| crystal | system | functional | dav(Mo–O_carboxyl) [Å] | mean molybdenum–oxygen distance for inner-sphere water ligands [Å] | number of H-bonds donated by the solute to the outer waters | number of HOH···solute hydrogen bonds from the outer waters |
|---|---|---|---|---|---|---|
| aqueous [Mo(C2O4)(H2O)4]⁺ ion | octahedral, quartet, ligand bound by 2 carboxyl O; ligand, in any protonation state: oxalate | B3LYP-D4/C-PCM with 12 explicit outer waters | 2.098 | 2.151 | 8 | 5 |